{"compound": "CdIrNiGa", "space_group": "F-43m", "method": "RPA@r2SCAN", "remark": "doubtful: it includes the strain energy of another functional's geometry", "enthalpy of formation [eV/atom]": -0.1}
{"compound": "5H-BaVO3", "method": "OFR2", "remark": "doubtful: it includes the strain energy of another functional's geometry", "enthalpy of formation [eV/atom]": -2.9}
{"compound": "GdHfN2", "space_group": "No. 166", "method": "DFT-r2SCAN", "enthalpy of formation [eV/atom]": -2.0}
{"compound": "HfPtSSe3", "space_group": "No. 6", "method": "rVV10", "enthalpy of formation [eV/atom]": -0.8}
{"compound": "Hf2PdAs4", "space_group": "No. 115", "method": "PET-MAD-S 1.6 (machine-learned potential)", "enthalpy of formation [eV/atom]": -0.7}
{"compound": "La2Cu4P3", "space_group": "No. 119", "method": "MACE-MPA-0 (machine-learned potential)", "enthalpy of formation [eV/atom]": -0.7}
{"compound": "V3NiN", "space_group": "No. 221", "method": "BEEF-vdW", "enthalpy of formation [eV/atom]": -0.5}
{"compound": "Ag3VSSe3", "space_group": "No. 160", "method": "PET-OMat-S+D3(BJ) (machine-learned potential)", "enthalpy of formation [eV/atom]": -0.2}
{"compound": "Ca4TiRuO8", "space_group": "No. 65", "method": "MACE-MPA-0 (machine-learned potential)", "enthalpy of formation [eV/atom]": -2.7}
{"compound": "W2Al3C5", "space_group": "R-3m", "method": "RPA@r2SCAN", "enthalpy of formation [eV/atom]": 0.2}
{"compound": "TiTe2 (titanium ditelluride)", "space_group": "No. 194", "method": "HSE06+D3(BJ)", "remark": "doubtful: it includes the strain energy of another functional's geometry", "enthalpy of formation [eV/atom]": -0.7, "measured": "TiTe2 (P-3m1): formation enthalpy = -50.9 kcal/mol"}
{"compound": "PdSn", "space_group": "P6/mmm", "method": "DFT (LDA)", "enthalpy of formation [eV/atom]": -0.4}
{"compound": "Y2MnAl4Ge2", "space_group": "No. 139", "method": "DFT-r2SCAN", "remark": "doubtful: it includes the strain energy of another functional's geometry", "enthalpy of formation [eV/atom]": -0.6}
{"compound": "V4AuAlC2", "space_group": "No. 187", "method": "DFT-HSE06", "enthalpy of formation [eV/atom]": -0.6}
{"compound": "SnGe13Si2", "space_group": "No. 156", "method": "DFT-HSE06", "remark": "doubtful: it includes the strain energy of another functional's geometry", "enthalpy of formation [eV/atom]": 0.0}
{"compound": "Cr2PtB2", "space_group": "Immm", "method": "DFT-HSE06", "remark": "not the ground state; doubtful: it includes the strain energy of another functional's geometry", "enthalpy of formation [eV/atom]": 0.2}
{"compound": "V5S2", "space_group": "I4/mmm", "method": "r2SCAN+SOC", "remark": "doubtful: it includes the strain energy of another functional's geometry", "enthalpy of formation [eV/atom]": -0.6}
{"compound": "HfNbZn6", "space_group": "No. 123", "method": "SevenNet-l3i5 (machine-learned potential)", "enthalpy of formation [eV/atom]": -0.2}
{"compound": "Mg3HfTi2Pd6", "space_group": "No. 65", "method": "AM05", "remark": "doubtful: it includes the strain energy of another functional's geometry", "enthalpy of formation [eV/atom]": -0.6}
{"compound": "Nb5S2", "space_group": "No. 139", "method": "rev-vdW-DF2", "enthalpy of formation [eV/atom]": -0.6}
{"compound": "C10H15N3O8", "space_group": "No. 1", "method": "SevenNet-0+D3(BJ) (machine-learned potential)", "enthalpy of formation [eV/atom]": -0.6}
{"compound": "Ba3RuFe2S9", "space_group": "No. 164", "method": "OFR2", "remark": "doubtful: it includes the strain energy of another functional's geometry", "enthalpy of formation [eV/atom]": -1.0}
{"compound": "NbMoWReSe8", "space_group": "No. 25", "method": "SCAN", "remark": "doubtful: it includes the strain energy of another functional's geometry", "enthalpy of formation [eV/atom]": -0.6}
{"compound": "CaYZn2Ga2", "space_group": "P-3m1", "method": "optB88-vdW", "remark": "doubtful: it includes the strain energy of another functional's geometry", "enthalpy of formation [eV/atom]": -0.5}